First-principles data

PBEsol gives Sc2GaY2N5 [I4/mmm] (remark: doubtful: the gap is so narrow that the bands may be crossed or inverted) a theoretical E_g (direct) of 0.148 eV. rev-vdW-DF2 predicts that GeBi2S2Te2 [R3m] has an E_f of -0.05 eV atom⁻¹. rigid-ion Morse (force field) predicts that MgCr2O4 [I41/amd] (remark: doubtful) has an arithmetic mean of the Voigt and Reuss shear moduli of 72.00 GPa, a Young's modulus (Voigt–Reuss–Hill average) of 190.9 GPa, a Poisson's ratio (Voigt–Reuss–Hill average) of 0.326, a polycrystalline P-wave velocity of 8.027 km s⁻¹, a v_t (polycrystal) of 4.081 km s⁻¹ and a Debye temperature (elastic) of 620.8 K. vdW-DF-C09 predicts that MgSc2SiO6 [P-6m2] has a harmonic mean of the directional hole effective masses of 1.642 m_0. RPBE predicts that In2Ga2N3As [Pm] (under uniaxial strain of +0.75% in the [100] direction) has a theoretical band gap of 0.00 eV. r2SCAN predicts that Nb5CN4 [R-3m] (under an applied pressure of 10 GPa) has a lattice parameter a of 3.105 Å, a unit-cell parameter c of 37.89 Å, a mass density of 8.385 g/cm^3, an average nearest-neighbor distance of 2.177 Å, a min. N–1NN distance of 2.173 Å and a longest N bond length in the first coordination shell of 2.251 Å. PBE predicts that rock-salt InN [Fm-3m] (on the lattice of HfN) has a K_0 of 265 GPa. In experiments on unstrained InN (rocksalt, Fm-3m), the bulk modulus is 170 GPa. PBE+D3(BJ) gives ordered Hf0.75Zr0.25S2 [C2/m] (under uniaxial strain of +3% in the [001] direction) a lattice parameter a of 23.80 Å, a cell length b of 3.591 Å, a unit-cell parameter c of 6.433 Å, a mass density of 5.554 g/cm^3, an average nearest-neighbor distance of 2.543 Å and a min. Hf–1NN distance of 2.537 Å. r2SCAN gives K2FeC2O6 [Fdd2] a net magnetization of 0.00 Bohr magnetons per atom. LDA predicts that TiW2 [Fmmm] has a N(E) within ~0.2 eV of E_F of 0.987 states/eV per atom and a mean Fermi velocity ⟨v_F⟩ of 4.633 10⁵ m/s. SevenNet-0 (machine-learned potential) predicts that Co5Pd [R32] (under uniaxial strain of -3% in the [1-100] direction) has an E_strained − E_unstrained of 4.333 meV/atom and a uniaxial normal stress (compression negative) of -4.255 GPa. SevenNet-0 (machine-learned potential) gives fcc Cu a K_0 of 143 GPa. Experimentally, Cu (Fm-3m) has a bulk modulus of 137.8 GPa. PBEsol predicts that InGaO3 [I4/mcm] has an effective mass of electrons of 0.14 m_0. r2SCAN gives Hf2TaNb2C5 [C2/m] ([100]–[010] shear strain: +1.12%) a theoretical band gap of 0.00 eV. rev-vdW-DF2+U predicts that ordered Hf0.75Ti0.25O2 [Cmmm] has a theoretical band gap of 3.22 eV. PET-MAD-S 1.6 (machine-learned potential) predicts that ordered Sn0.5Ge2.5N4 [Pm] (biaxial ε_∥ = -2.4%, (001) plane) has an average volume per atom of 12.6 Å^3/atom.